Calculated properties

Mg30O32SrZn (#123); r2SCAN shifted to the HSE06 gap; refractive index at long wavelengths: 1.70; electronic permittivity: 2.89; refractive index at 589 nm: 1.72; birefringence at long wavelengths: 0.001; birefringence at 589 nm: 0.001; Abbe number: 65
FrS4Tl (#1); r2SCAN+rVV10 shifted to the HSE06 gap; refractive index at long wavelengths: 2.38; electronic permittivity: 5.67; refractive index at 589 nm: 2.72; birefringence at long wavelengths: 0.342; birefringence at 589 nm: 0.510; onset of direct absorption at 1 per μm: 2.25 eV